Simulation summary

monoclinic Cu₂IrRh₃Sc₆ in #8 was studied in SevenNet-0 (machine-learned potential), where its transverse wave speed c_T in a polycrystalline solid equals 1.674 km s⁻¹ and its elastic-constant Debye temperature T_D equals 219.5 K.
Within HSE06 hybrid DFT, the (001) face of orthorhombic Ir₅Rh₄ in #71 (5.7 Å film) is found to have a computed bandgap energy of 0.00 eV.